{"compound": "ordered AlP0.5As0.5", "space_group": "R3m, No. 160", "method": "TM", "E_f [eV atom⁻¹]": -0.5}
{"compound": "NiRhYB2C", "space_group": "I-4m2, No. 119", "method": "hybrid DFT (HSE06)", "N(E) within ~0.2 eV of E_F [states/eV per atom]": 0.159}
{"compound": "CoCsS2", "space_group": "Immm, No. 71", "system": "-3.6% uniaxial strain along [001]", "method": "DFT (r2SCAN)", "maximum first-shell Cs–neighbour separation r_max [Å]": 4.350, "average strain perpendicular to the loading direction [%]": 0.669}
{"compound": "MgCdS2", "space_group": "C2/m", "method": "DFT-PBEsol", "highest phonon frequency at q = 0 for the cell used in the calculation [cm^-1]": 402.8}
{"compound": "Mg2SrN2", "space_group": "P-3m1, No. 164", "method": "TASK", "calculated minimum direct band gap [eV]": 3.454}
{"compound": "Sr3P2 (strontium phosphide)", "space_group": "P-3m1, No. 164", "method": "vdW-DF3-opt2", "cell volume per atom [Å3/atom]": 30}
{"compound": "MgLi2GeSeS3", "space_group": "P1, No. 1", "method": "DFT-PBEsol", "remark": "doubtful", "direction-averaged hole mass m_h (harmonic mean) [m₀]": 0.703}
{"compound": "AgGa2Al5", "space_group": "Fmmm", "method": "PET-MAD-S 1.6 (machine-learned potential)", "compression modulus [GPa]": 85}